With binary-encounter-Bethe (BEB) theory on G0W0 levels//ωB97X-D3(BJ), we obtain for gaseous RuCpEt (name: (cyclopentadienyl)(ethyl)ruthenium) (remark: not checked against measurements) a total EI cross section (50 eV) of 26.0 Å², a total EI cross section (70 eV) of 26.9 Å², a total EI cross section (100 eV) of 25.9 Å², a total EI cross section (200 eV) of 20.3 Å², a total EI cross section (500 eV) of 11.9 Å² and a total EI cross section (1000 eV) of 7.16 Å².
Calculations on gaseous ZrMe(OMe) (name: methoxo(methyl)zirconium) with binary-encounter-Bethe (BEB) theory on G0W0 levels//ωB97X-D3(BJ) (remark: not checked against measurements; a ground state's spin is unsure) yield a total EI cross section (50 eV) of 14.5 Å², a total EI cross section (70 eV) of 14.9 Å², a total EI cross section (100 eV) of 14.2 Å², a total EI cross section (200 eV) of 11.1 Å², a total EI cross section (500 eV) of 6.44 Å² and a total EI cross section (1000 eV) of 3.89 Å².
Calculations on gaseous BMe(NMe2) (name: (dimethylamido)(methyl)boron) with binary-encounter-Bethe (BEB) theory on G0W0 levels//ωB97X-D3(BJ) (remark: not checked against measurements) yield a total EI cross section (50 eV) of 13.2 Å², a total EI cross section (70 eV) of 13.8 Å², a total EI cross section (100 eV) of 13.4 Å², a total EI cross section (200 eV) of 10.5 Å², a total EI cross section (500 eV) of 6.08 Å² and a total EI cross section (1000 eV) of 3.67 Å².
Calculations on gaseous ZrOBr (name: bromooxozirconium) with binary-encounter-Bethe (BEB) theory on G0W0 levels//ωB97X-D3(BJ) (remark: not checked against measurements) yield a total EI cross section (50 eV) of 11.2 Å², a total EI cross section (70 eV) of 11.4 Å², a total EI cross section (100 eV) of 10.9 Å², a total EI cross section (200 eV) of 8.47 Å², a total EI cross section (500 eV) of 4.91 Å² and a total EI cross section (1000 eV) of 2.96 Å².
With binary-encounter-Bethe (BEB) theory on Hartree-Fock orbitals with an ωB97M-V threshold, we obtain for gaseous Hf(iPr)(NMe2)3 (name: tris(dimethylamido)(isopropyl)hafnium) (remark: not checked against measurements) a total EI cross section (50 eV) of 33.5 Å², a total EI cross section (70 eV) of 35.7 Å², a total EI cross section (100 eV) of 34.8 Å², a total EI cross section (200 eV) of 27.7 Å², a total EI cross section (500 eV) of 16.3 Å² and a total EI cross section (1000 eV) of 9.86 Å².
Calculations on gaseous BH(OiPr) (name: hydrido(isopropoxo)boron) with binary-encounter-Bethe (BEB) theory on G0W0 levels//ωB97X-D3(BJ) (remark: not checked against measurements) yield a total EI cross section (50 eV) of 11.6 Å², a total EI cross section (70 eV) of 12.4 Å², a total EI cross section (100 eV) of 12.2 Å², a total EI cross section (200 eV) of 9.72 Å², a total EI cross section (500 eV) of 5.73 Å² and a total EI cross section (1000 eV) of 3.48 Å².
With binary-encounter-Bethe (BEB) theory on G0W0 levels//ωB97X-D3(BJ), we obtain for gaseous Rh(C5Me5)(CO)2 (name: dicarbonyl(pentamethylcyclopentadienyl)rhodium) (remark: not checked against measurements) a total EI cross section (50 eV) of 36.9 Å², a total EI cross section (70 eV) of 39.2 Å², a total EI cross section (100 eV) of 38.3 Å², a total EI cross section (200 eV) of 30.8 Å², a total EI cross section (500 eV) of 18.3 Å² and a total EI cross section (1000 eV) of 11.1 Å².
With binary-encounter-Bethe (BEB) theory on Hartree-Fock orbitals with an ωB97M-V threshold, we obtain for gaseous W(C2Me2)(CO)5 (name: (2-butyne)pentacarbonyltungsten) (remark: not checked against measurements) a total EI cross section (50 eV) of 24.7 Å², a total EI cross section (70 eV) of 26.9 Å², a total EI cross section (100 eV) of 26.9 Å², a total EI cross section (200 eV) of 22.3 Å², a total EI cross section (500 eV) of 13.6 Å² and a total EI cross section (1000 eV) of 8.36 Å².
With binary-encounter-Bethe (BEB) theory on G0W0 levels//ωB97X-D3(BJ), we obtain for gaseous WMe4 (name: tetramethyltungsten) (remark: not checked against measurements) a total EI cross section (50 eV) of 20.1 Å², a total EI cross section (70 eV) of 20.7 Å², a total EI cross section (100 eV) of 19.7 Å², a total EI cross section (200 eV) of 15.2 Å², a total EI cross section (500 eV) of 8.75 Å² and a total EI cross section (1000 eV) of 5.26 Å².
Calculations on gaseous Rh(acac)2 (name: bis(acetylacetonato)rhodium) with binary-encounter-Bethe (BEB) theory on G0W0 levels//ωB97X-D3(BJ) (remark: not checked against measurements) yield a total EI cross section (50 eV) of 36.6 Å², a total EI cross section (70 eV) of 39.2 Å², a total EI cross section (100 eV) of 38.7 Å², a total EI cross section (200 eV) of 31.5 Å², a total EI cross section (500 eV) of 18.9 Å² and a total EI cross section (1000 eV) of 11.5 Å².
Calculations on gaseous Ti(OH)3 (name: trihydroxotitanium) with binary-encounter-Bethe (BEB) theory on G0W0 levels//ωB97X-D3(BJ) (remark: not checked against measurements) yield a total EI cross section (50 eV) of 9.17 Å², a total EI cross section (70 eV) of 10.1 Å², a total EI cross section (100 eV) of 10.3 Å², a total EI cross section (200 eV) of 8.73 Å², a total EI cross section (500 eV) of 5.44 Å² and a total EI cross section (1000 eV) of 3.38 Å².
Calculations on gaseous SrCp (name: (cyclopentadienyl)strontium) with binary-encounter-Bethe (BEB) theory on G0W0 levels//ωB97X-D3(BJ) (remark: not checked against measurements) yield a total EI cross section (50 eV) of 17.4 Å², a total EI cross section (70 eV) of 17.2 Å², a total EI cross section (100 eV) of 16.0 Å², a total EI cross section (200 eV) of 11.9 Å², a total EI cross section (500 eV) of 6.72 Å² and a total EI cross section (1000 eV) of 4.01 Å².
With binary-encounter-Bethe (BEB) theory on G0W0 levels//ωB97X-D3(BJ), we obtain for gaseous Hf(NMe2)3(OEt) (name: tris(dimethylamido)(ethoxo)hafnium) (remark: not checked against measurements) a total EI cross section (50 eV) of 37.3 Å², a total EI cross section (70 eV) of 39.4 Å², a total EI cross section (100 eV) of 38.3 Å², a total EI cross section (200 eV) of 30.4 Å², a total EI cross section (500 eV) of 17.8 Å² and a total EI cross section (1000 eV) of 10.8 Å².
With binary-encounter-Bethe (BEB) theory on G0W0 levels//ωB97X-D3(BJ), we obtain for gaseous MoMe(CO) (name: carbonyl(methyl)molybdenum) (remark: not checked against measurements) a total EI cross section (50 eV) of 12.7 Å², a total EI cross section (70 eV) of 13.2 Å², a total EI cross section (100 eV) of 12.7 Å², a total EI cross section (200 eV) of 10.1 Å², a total EI cross section (500 eV) of 5.93 Å² and a total EI cross section (1000 eV) of 3.60 Å².
Calculations on gaseous B(NH2)(NHtBu)2 (name: aminobis(tert-butylamino)borane) with binary-encounter-Bethe (BEB) theory on Hartree-Fock orbitals with an ωB97M-V threshold (remark: not checked against measurements) yield a total EI cross section (50 eV) of 27.6 Å², a total EI cross section (70 eV) of 29.6 Å², a total EI cross section (100 eV) of 29.0 Å², a total EI cross section (200 eV) of 23.2 Å², a total EI cross section (500 eV) of 13.7 Å² and a total EI cross section (1000 eV) of 8.30 Å².
Calculations on gaseous Zr(tBu)(OMe)3 (name: (tert-butyl)trimethoxozirconium) with binary-encounter-Bethe (BEB) theory on G0W0 levels//ωB97X-D3(BJ) (remark: not checked against measurements) yield a total EI cross section (50 eV) of 30.4 Å², a total EI cross section (70 eV) of 32.3 Å², a total EI cross section (100 eV) of 31.6 Å², a total EI cross section (200 eV) of 25.3 Å², a total EI cross section (500 eV) of 15.0 Å² and a total EI cross section (1000 eV) of 9.11 Å².
With binary-encounter-Bethe (BEB) theory on G0W0 levels//ωB97X-D3(BJ), we obtain for gaseous Pt(MeCp)Me2 (name: dimethyl(methylcyclopentadienyl)platinum) (remark: not checked against measurements) a total EI cross section (50 eV) of 28.6 Å², a total EI cross section (70 eV) of 29.8 Å², a total EI cross section (100 eV) of 28.8 Å², a total EI cross section (200 eV) of 22.6 Å², a total EI cross section (500 eV) of 13.2 Å² and a total EI cross section (1000 eV) of 7.98 Å².
With binary-encounter-Bethe (BEB) theory on G0W0 levels//ωB97X-D3(BJ), we obtain for gaseous NiMe2(cod) (name: (1,5-cyclooctadiene)dimethylnickel) (remark: not checked against measurements) a total EI cross section (50 eV) of 30.5 Å², a total EI cross section (70 eV) of 32.6 Å², a total EI cross section (100 eV) of 32.1 Å², a total EI cross section (200 eV) of 26.3 Å², a total EI cross section (500 eV) of 16.1 Å² and a total EI cross section (1000 eV) of 9.94 Å².
With binary-encounter-Bethe (BEB) theory on G0W0 levels//ωB97X-D3(BJ), we obtain for gaseous SnHEt2 (name: diethylhydridotin) (remark: not checked against measurements) a total EI cross section (50 eV) of 17.1 Å², a total EI cross section (70 eV) of 17.4 Å², a total EI cross section (100 eV) of 16.5 Å², a total EI cross section (200 eV) of 12.5 Å², a total EI cross section (500 eV) of 7.09 Å² and a total EI cross section (1000 eV) of 4.24 Å².
With binary-encounter-Bethe (BEB) theory on G0W0 levels//ωB97X-D3(BJ), we obtain for gaseous Ru(EtCp)2 (name: bis(ethylcyclopentadienyl)ruthenium) (remark: not checked against measurements) a total EI cross section (50 eV) of 42.5 Å², a total EI cross section (70 eV) of 44.3 Å², a total EI cross section (100 eV) of 42.7 Å², a total EI cross section (200 eV) of 33.5 Å², a total EI cross section (500 eV) of 19.5 Å² and a total EI cross section (1000 eV) of 11.8 Å².
Calculations on gaseous Mn(EtCp)(OH) (name: (ethylcyclopentadienyl)(hydroxo)manganese) with binary-encounter-Bethe (BEB) theory on G0W0 levels//ωB97X-D3(BJ) (remark: not checked against measurements) yield a total EI cross section (50 eV) of 21.7 Å², a total EI cross section (70 eV) of 23.2 Å², a total EI cross section (100 eV) of 22.9 Å², a total EI cross section (200 eV) of 18.7 Å², a total EI cross section (500 eV) of 11.3 Å² and a total EI cross section (1000 eV) of 6.95 Å².
Calculations on gaseous VCp(OH) (name: (cyclopentadienyl)(hydroxo)vanadium) with binary-encounter-Bethe (BEB) theory on Hartree-Fock orbitals with an ωB97M-V threshold (remark: not checked against measurements) yield a total EI cross section (50 eV) of 14.9 Å², a total EI cross section (70 eV) of 16.0 Å², a total EI cross section (100 eV) of 15.8 Å², a total EI cross section (200 eV) of 12.9 Å², a total EI cross section (500 eV) of 7.77 Å² and a total EI cross section (1000 eV) of 4.77 Å².
With binary-encounter-Bethe (BEB) theory on G0W0 levels//ωB97X-D3(BJ), we obtain for gaseous TaCl3(OMe) (name: trichloro(methoxo)tantalum) (remark: not checked against measurements) a total EI cross section (50 eV) of 18.8 Å², a total EI cross section (70 eV) of 19.7 Å², a total EI cross section (100 eV) of 19.1 Å², a total EI cross section (200 eV) of 15.0 Å², a total EI cross section (500 eV) of 8.72 Å² and a total EI cross section (1000 eV) of 5.26 Å².
Calculations on gaseous Ni(allyl) (name: (allyl)nickel) with binary-encounter-Bethe (BEB) theory on G0W0 levels//ωB97X-D3(BJ) (remark: not checked against measurements) yield a total EI cross section (50 eV) of 12.5 Å², a total EI cross section (70 eV) of 13.3 Å², a total EI cross section (100 eV) of 13.3 Å², a total EI cross section (200 eV) of 11.2 Å², a total EI cross section (500 eV) of 7.18 Å² and a total EI cross section (1000 eV) of 4.54 Å².